DFT results

RPBE predicts that the fcc Rh(111)/H (7.1 atoms/nm²)/fcc Rh(111) interface (stacking from bottom to top, close-packed rows parallel, leads aligned) (remark: the same calculation in r2SCAN missed its lab check; an idealized interface) has a W$_{sep}$,min of 2.82 J/m^2.

rev-vdW-DF2 predicts that Ta(CH3)2Cl adsorbed on N-terminated ε-TaN(10-11) (remark: this method missed its lab check) has an E$_f$ (vs. Ta(s), CH$_4$(g), HCl(g), H$_2$(g)) of -1.71 eV.

ωB97M-V//ωB97X-D3(BJ) gives the gas-phase dissociation GeMe2(SiH3) → GeMe2 + SiH3 (remark: not checked against measurements; a structure keeps a stray imaginary mode) a bond dissociation energy at 0 K of 1.87 eV.

HSE predicts that a Si dangling bond (backed by two Si and one O) near the interface of HfSiO4 on Si(001) (0.6 Å into the Si from interface 2, the lower (001) face of Si against HfSiO4) (remark: one site in one model; this method failed its lab check; includes rebonding) has a vertical charge transition level above the Si VBM (charge +1 → 0) of 0.85 eV, a structural relaxation energy after vertical charging, q = +1 to q = 0 of 0.48 eV, a vertical charge transition level above the Si VBM (charge 0 → +1) of -0.15 eV, a structural relaxation energy after vertical charging, q = 0 to q = +1 of 0.52 eV and a ΔQ (+1/0) of 3.3 amu^½ Å.

r²SCAN predicts that Na on Al's site in YAl3N4 (space group Cm) (an ordered alloy, on the 2a site with 4 N neighbours at a mean 1.95 Å) has a d$_{min}$(Na–N), q = 0 of 2.18 Å, an off-center distance of the Na dopant, charge state 0 of 0.61 Å, a d$_{min}$(Na–N), q = -1 of 2.23 Å, an off-center distance of the Na dopant, charge state -1 of 0.22 Å, a d$_{min}$(Na–N), q = -2 of 2.25 Å and an off-center distance of the Na dopant, charge state -2 of 0.10 Å.

PBEsol on HSE06 geometries gives the N-C pair (NO–CAl) in α-Al$_2$O$_3$ (charge -1, spin 1/2, about C1 symmetry, nucleus: Al with 6 O at 1.75 to 2.12 Å, 3.15 Å from the atom with the most spin) (remark: this charge is never the stable one) an aluminum-27 nuclear quadrupole coupling eQV_zz/h of -7.90 MHz and a spin-up minus spin-down electron count in the atom's Voronoi cell of 0.009 electrons.

r2SCAN + SOC predicts that B$_4$Ta$_3$ (space group Immm) (crystal structure from r²SCAN, cell edges a, b, c in order of increasing length) has a product of bulk resistivity and electron mean free path for current along a, with constant mean free path of 9.50 ×10⁻¹⁶ Ω m², a b-axis ρ₀λ figure of merit in the constant-mean-free-path approximation of 11.5 ×10⁻¹⁶ Ω m², a (ρ₀λ)_c, constant mean free path of 13.4 ×10⁻¹⁶ Ω m² and a ρλ product (constant mean free path, from the direction-averaged conductivity) of 11.2 ×10⁻¹⁶ Ω m².

HSE06//r2SCAN+rVV10 gives the reaction O(g) → O(surface) on Si0.5Ge0.5(100)-(2×1), with one H on each dimer atom, after adsorbing 6.5 O per nm² (1.23 nm² cell) (remark: r2SCAN+rVV10 missed its lab check on metals; a rebuilt layer, which a real surface needn't reach; one random arrangement of the alloy) a cumulative average reaction energy up to this coverage, starting from zero of -6.35 eV.

GGA-PBEsol predicts that randomly distributed O interstitials in NbSi$_2$ (space group P6$_2$22) (N$_{defects}$/N$_{sites}$ = 3.2/100) has a density of 5.67 g/cc and a ΔV/V$_0$ vs. the defect-free crystal with equal site count (uncertainty ≥ 0.5 percentage points) of 1.8 %.

PBEsol on rescaled r2SCAN geometries gives an isolated [110] wire in vacuum, 1.63 nm in diameter, of CoSi$_2$ (space group Fm$\bar{3}$m) (63-atom Co$_{21}$Si$_{42}$ repeat unit, axial transport at 300 K) (remark: not checked against measurements; the k-mesh may miscount a channel) a ballistic conductance of 15.5 G₀, a specific ballistic conductance G$_b$/A of 0.574 ×10¹⁵ S/m², a ballistic conductance per area normalized to the bulk value of 0.714 and a relative conductivity σ/σ$_{bulk}$ (constant-τ approximation, same τ for both) of 0.434.

transition-state theory on optB88-vdW//r2SCAN+rVV10 gives butyl(dimethylamino)dimethylsilane adsorbed on a-Si$_3$N$_4$ with 4.3 NH$_2$/nm² and 4.3 NH/nm² (supercell area of 2.33 nm²) (remark: not checked against measurements; one patch of a glass that a learned potential made; the slab has a lower form) an Arrhenius parameter E$_a$ of molecular desorption at 250 °C of 0.93 eV, a log10 k$_{des}$ (k$_{des}$ in s⁻¹) for desorption of the intact molecule at 150 °C of 8.1, a log10 k$_{des}$ (k$_{des}$ in s⁻¹) for desorption of the intact molecule at 250 °C of 10.2, a log10 k$_{des}$ (k$_{des}$ in s⁻¹) for desorption of the intact molecule at 350 °C of 11.7 and a log10 k$_{des}$ (k$_{des}$ in s⁻¹) for desorption of the intact molecule at 450 °C of 12.7.

scalar-relativistic MP2 predicts that the isolated neutral Si–Ni diatomic system (lowest state found, E(AB) − E(A) − E(B)) (remark: not checked against measurements) has an energy relative to the separated atoms at R = 1.2 Å of 16.72 eV.

r²SCAN predicts that Lu-doped wurtzite AlN with Lu on 33.3% of cation sites ((0001) film, -1% biaxial strain, one Al$_{32}$Lu$_{16}$N$_{48}$ SQS) (remark: the same calculation in r2SCAN+rVV10 missed its lab check) has an ε$_{xx}$^∞ (x ⊥ c) of 4.99 and a high-frequency dielectric constant parallel to the c axis of 5.15.

ωB97X-D3(BJ) predicts that gaseous P(NH2)3 (name: triaminophosphine) has a Hirshfeld charge of the phosphorus atom of 0.18 e and a charge on each amido ligand (Hirshfeld) of -0.06 e.

rev-vdW-DF2//r2SCAN+rVV10 gives the etch step (*Si)GeF3 + HF(g) → *SiH + GeF4(g) (HF breaking the last Ge-Si back bond; once the site has reacted with 2 F2; Ge in place of the reacting Si atom) on Si(100)-(2×1), with one F on each dimer atom (1.18 nm² cell) (remark: not checked against measurements) a pre-reaction adsorption energy, negative for a bound state of -0.32 eV, an overall reaction energy, separated reactants to separated products of 0.09 eV, an E(adsorbed products) − E(separated reactants) of -0.25 eV and a ΔE$_{des}$ of the gaseous product of 0.34 eV.

GGA-PBEsol gives tetragonal C$_2$Y (remark: not checked against measurements) a S$_F$, summed over both spins of 30.0 Å⁻², a v$_F$ (Fermi-surface average) of 10.4 ×10⁵ m/s and a density of states at the Fermi level of 0.252 states/(eV atom).

r²SCAN gives a vacancy of N in Si2N2O (space group Cmc21) (net spin 1 μB at charge 0 and 0 μB at charge -1) (remark: the same atoms are lower as another defect; such values missed their lab check) a Franck–Condon relaxation energy in charge state 0 after a vertical transition from charge state -1 of 1.19 eV, a Huang–Rhys factor in charge state 0, starting from the geometry of charge state -1 of 24, an effective vibrational energy ħΩ of the charge 0 state along the 0/-1 configuration coordinate of 43 meV, a Franck–Condon relaxation energy in charge state -1 after a vertical transition from charge state 0 of 1.27 eV, a Huang–Rhys factor in charge state -1, starting from the geometry of charge state 0 of 23 and an effective vibrational energy ħΩ of the charge -1 state along the 0/-1 configuration coordinate of 49 meV.

harmonic transition-state theory on r2SCAN+rVV10//rev-vdW-DF2 predicts that the reaction of adsorbed HCl with adsorbed O to give adsorbed OH and adsorbed Cl on the (110) surface of CoAl terminated by both Al and Co (remark: the same calculation in rev-vdW-DF2 missed its lab check on barriers; the slab's lower magnetic state isn't used) has a lg(k$_f$/s⁻¹) at 200 °C, site-normalised, unit coverages of 13.0, a lg(k$_f$/s⁻¹) at 300 °C, site-normalised, unit coverages of 13.1, a lg(k$_f$/s⁻¹) at 400 °C, site-normalised, unit coverages of 13.1 and a lg(k$_{rev}$/s⁻¹) at 300 °C, site-normalised, unit coverages of 0.6.

LAK on r2SCAN geometries gives Hf-substituted beta-Ga$_2$O$_3$ (C2/m, Ga-site fraction 1.67%, dopant concentration 6.3×10²⁰ cm⁻³) (charge-neutral periodic doping, site bonded to 6 oxygen atoms, cell fixed to the undoped r2SCAN lattice, no spin-orbit interaction) (remark: the same calculation in HSE06 missed its lab check) a calculated change in E$_g$ with doping (host-like valence edge to host-like conduction edge) of 0.047 eV.

LDA on r2SCAN+rVV10 geometries predicts that bulk cubic (Fm-3m) HfO2 (remark: not checked against measurements) has a ΔE vs. bulk monoclinic (P21/c) of 166.0 meV per cation.

r2SCAN ΔSCF predicts that an O monovacancy (VO) in alpha-BeO (charge 0, atom: Be with 3 O at 1.65 to 1.66 Å, 1.6 Å from the defect) (remark: such values missed their lab check, which had only other elements) has a ΔE$_B$(Be 1s) relative to the perfect crystal of -0.56 eV, an initial-state Be 1s binding-energy shift with respect to the pristine crystal of 0.22 eV and a ΔE$_B$(Be 1s) due to final-state effects (vs. the pristine host) of -0.78 eV.

LAK on r2SCAN geometries gives an O atom (neighbours Ga at 1.89 Å (which has 4 O), Ga at 2.05 Å (5 O), In at 2.32 Å (5 O), In at 2.35 Å (5 O); 2.8 Å from the defect) at an O vacancy (charge 0; the missing O was bonded to 3 In and 1 Zn; nearest metals Zn at 1.6 Å, In at 1.6 Å, In at 2.3 Å, In at 2.5 Å and Ga at 3.6 Å) in InGaZnO$_4$ with an amorphous structure (remark: such values missed their lab check; a learned potential made the glass) a ¹⁷O quadrupolar coupling constant C_Q of 2.26 MHz and an electric-field-gradient (EFG) asymmetry η of 0.71.

r2SCAN + defect scattering theory predicts that Ti on Al's site in Al2Ti (space group Cmmm) (the 2b Al site, with the a axis shorter than b) (remark: not checked against measurements; it's magnetic in only some functionals) has an average residual resistivity per at.% over crystal directions, dilute limit of 23.4 μΩ cm per at.%, a specific residual resistivity along the a axis (dilute limit) of 15.8 μΩ cm per at.%, a specific residual resistivity along the b axis (dilute limit) of 21.7 μΩ cm per at.% and a dilute-limit defect resistivity per at.% for current along c of 32.6 μΩ cm per at.%.

r2SCAN-D4//ωB97X-D3(BJ) gives the gas-phase dissociative ionization e⁻ + Al(OiPr) → Al⁺ + OiPr + 2 e⁻ (remark: not checked against measurements) a 0 K thermochemical threshold energy of 11.04 eV.